Simulation summary

formula & system & method & remark & result \\
\hline
polar Pca2₁ HfO2 with cation-site Al and anion-site H fractions of 6.25% and 3.12% respectively & unstressed, one Hf30Al2O62H2 SQS, uniform polarization inversion, SA-type oxygen displacement across the cation planes, Pbcm structure on the path & r2SCAN+rVV10 & not checked against measurements & switching barrier E_b 169.6 meV per formula unit; E_reversed − E_initial (dopants fixed in place) 38.6 meV per formula unit; c-axis spontaneous polarization, half the polarization change on switching 73.9 μC/cm² \\
wurtzite Zn0.67Mg0.33O alloyed with Be at 4.17% of the cation sites & zero stress, single Zn30Mg16Be2O48 SQS, homogeneous polarization switching via the nonpolar h-BN-like phase & PBEsol & not checked against measurements & switching barrier E_b 69.8 meV per formula unit; E_reversed − E_initial (dopants fixed in place) -1.1 meV per formula unit; c-axis spontaneous polarization, half the polarization change on switching 83.7 μC/cm² \\
Zn/Sn co-substituted wurtzite GaN with cation-site fractions of 8.33% Zn and 8.33% Sn & zero external stress, single Ga40Zn4Sn4N48 SQS cell, lowest-lying free (unconstrained) switching path found, 48-f.u. cell & HSE06 on r2SCAN+rVV10 geometries & not checked against measurements & switching barrier E_b 104.9 meV per formula unit \\
Zn/Ge co-substituted wurtzite AlN with cation-site fractions of 12.5% Zn and 12.5% Ge & zero stress, single Al36Zn6Ge6N48 SQS, homogeneous polarization switching via the nonpolar h-BN-like phase & r2SCAN+rVV10 & not checked against measurements & switching barrier E_b 297.9 meV per formula unit; E_reversed − E_initial (dopants fixed in place) -3.7 meV per formula unit; c-axis spontaneous polarization, half the polarization change on switching 135.7 μC/cm² \\